Simulation summary

When Hf<sub>2</sub>S<sub>5</sub>SeSn (P3m1) (biaxial ε<sub>∥</sub> = +1.5%, (0001) plane) is calculated with r²SCAN+D3(BJ), the CBM effective mass is 0.56 m_0.

We ran r²SCAN on MgMnMo2O8 (P2) and found that its CBM effective mass is 1.43 m_0.

We ran rVV10 on C<sub>10</sub>H<sub>4</sub>N<sub>2</sub>S<sub>2</sub> (P-1) (biaxial ε<sub>∥</sub> = +0.5%, (010) plane) (remark: doubtful) and found that its CBM effective mass is 2.11 m_0.

We ran TM on A-type yttria (P-3m1) and found that its CBM effective mass is 0.80 m_0.

When H4PbNCl3 (R3) is calculated with r²SCAN+rVV10, the CBM effective mass is 0.52 m_0.

We ran HSE06+D3 on C<sub>5</sub>N<sub>4</sub> (R3c) (at 1 gigapascals) and found that its CBM effective mass is 2.06 m_0.

We ran r²SCAN on SrTa<sub>2</sub>O<sub>6</sub> (strontium metatantalate) (P-31m) and found that its CBM effective mass is 1.55 m_0.

When Xe (xenon) (Im-3m) is calculated with rSCAN, the CBM effective mass is 0.45 m_0.

When AgInSe2 (P42/m) (+1% uniaxial strain along [100], other dimensions held) is calculated with vdW-DF2, the CBM effective mass is 0.40 m_0.

We ran PBEsol+D3(BJ) on BaSr3O3 (Imm2) (-0.5% biaxial strain in the (001) plane) (remark: doubtful) and found that its CBM effective mass is 0.26 m_0.

When Ca<sub>2</sub>SSb<sub>2</sub>Sr<sub>2</sub> (I4/mmm) (sheared by +4.5% between the [001] and [110] axes) is calculated with HSE06, the CBM effective mass is 0.28 m_0.

When SiO<sub>2</sub> (silica) (P2<sub>1</sub>/c) (biaxial ε<sub>∥</sub> = -0.75%, (100) plane) is calculated with TASK, the CBM effective mass is 0.59 m_0. As measured, SiO2 (amorphous) has an electron mass of 0.5 m_e (film, tunnelling effective mass, thermally grown thin oxide, Fowler-Nordheim tunnelling).

We ran PBEsol on Hg<sub>2</sub>PbS<sub>2</sub>Se (Cmc2<sub>1</sub>) and found that its CBM effective mass is 0.89 m_0.

When C12H4N2Te2 (P-1) is calculated with SG4, the CBM effective mass is 2.12 m_0.

We ran PBEsol on Ag3K2CsC6 (C2/m, monoclinic) (lattice parameters set to RbK2Ag3C6 values) and found that its CBM effective mass is 0.48 m_0.

We ran r²SCAN on CaGe<sub>2</sub>O<sub>6</sub>Zn (R-3) and found that its CBM effective mass is 0.38 m_0.

When C<sub>38</sub>H<sub>52</sub>N<sub>2</sub>Te<sub>2</sub> (P-1) is calculated with r²SCAN+D3(BJ), the CBM effective mass is 1.83 m_0.

We ran HLE16 on BaBiCuS<sub>3</sub> (Cmcm) (remark: doubtful) and found that its CBM effective mass is 0.39 m_0.

We ran LDA on C<sub>8</sub>H<sub>2</sub>Cl<sub>4</sub>O<sub>4</sub> (C2/m) (remark: doubtful) and found that its CBM effective mass is 2.31 m_0.

We ran r²SCAN+D4 on C<sub>28</sub>H<sub>24</sub>N<sub>2</sub>O<sub>4</sub>S<sub>4</sub> (P-1) and found that its CBM effective mass is 2.21 m_0.

When CdMg<sub>2</sub>S<sub>4</sub>Zn (P3m1) is calculated with r²SCAN, the CBM effective mass is 0.24 m_0.

We ran PBEsol on Cd<sub>2</sub>Cs<sub>2</sub>Cu<sub>2</sub>SSe<sub>3</sub> (Cm) (+0.75% uniaxial strain parallel to [100]) and found that its CBM effective mass is 0.28 m_0.

We ran rVV10 on C20H8S2 (P21/c) (remark: doubtful) and found that its CBM effective mass is 9.18 m_0.

When CaPb<sub>2</sub>Te<sub>3</sub> (Immm) (-1% uniaxial strain parallel to [010]) is calculated with BLYP, the CBM effective mass is 0.17 m_0.

We ran HSE06 on CdLi<sub>4</sub>N<sub>2</sub> (C2/m) (+2.4% biaxial strain in (0001), no Poisson relaxation) (remark: doubtful) and found that its CBM effective mass is 0.57 m_0.

When Br<sub>5</sub>K<sub>2</sub>STa (I4mm) is calculated with EV93 (remark: doubtful), the CBM effective mass is 1.40 m_0.

When Tl2GeSe3 (P-1) (+1.5% biaxial strain in the (001) plane) is calculated with PBEsol, the CBM effective mass is 0.49 m_0.

We ran r²SCAN+D3(BJ) on C2H12Ga2N2 (P21/c) (+1.5% shear strain between [001] and [010]) and found that its CBM effective mass is 1.02 m_0.

When C<sub>11</sub>H<sub>15</sub>AuCl<sub>2</sub>N<sub>2</sub>O<sub>2</sub> (P1) is calculated with r²SCAN+D3(BJ)-ATM (remark: doubtful), the CBM effective mass is 4.52 m_0.

When Mg<sub>6</sub>O<sub>8</sub>Sn (Fm-3m) (biaxial ε<sub>∥</sub> = -1.5%, (001) plane) is calculated with r²SCAN, the CBM effective mass is 0.37 m_0.

When Ag<sub>4</sub>Cl<sub>5</sub>Cu (R3m) is calculated with PBEsol (remark: doubtful: the gap is so narrow that the bands may be inverted), the CBM effective mass is 0.22 m_0.

When C<sub>32</sub>H<sub>30</sub>O<sub>8</sub>S<sub>2</sub> (P-1) is calculated with HISS (remark: doubtful: the k-points may have missed a band edge, or a crossing of bands), the CBM effective mass is 3.70 m_0.